Simulation summary

formula & space group & theory & cell volume per atom [Å^3/atom] \\
\hline
Be3Zn3Se3Te2S & P31m & MACE-MPA-0 (machine-learned potential) & 22 \\
Ni$_2$GeSi & P2$_1$ & DFT-LDA & 12 \\